{"formula": "W3MoSe2Te6", "sg": "P3m1", "case": "+1.2% uniaxial strain along [1-100]", "xc": "rVV10", "theoretical band gap [eV]": 0.28}
{"formula": "In2AsN", "sg": "P4/mmm, no. 123", "case": "at 6 GPa", "xc": "r²SCAN+SOC", "density of states within about 0.2 eV of the Fermi level [states/eV per atom]": 0.372, "mean Fermi velocity [10⁵ m/s]": 5.282}
{"formula": "delafossite PtCoO2", "case": "ε_biax = +3% in the (10-10) plane, all other strains zero", "xc": "r²SCAN+SOC", "mean Fermi velocity [10⁵ m/s]": 5.871, "energy relative to the unstrained cell [meV/atom]": 36.71, "mean in-plane stress, positive in tension [GPa]": 17.75}
{"formula": "RhAu", "sg": "P4/mmm", "xc": "LDA+SOC", "net magnetic moment [μB per atom]": 0.00}